Computed values

1. Ga3As2N in Cmc21: DFT-LDA energy of mixing from GaN and GaAs in the P63mc structure 105.4 meV/atom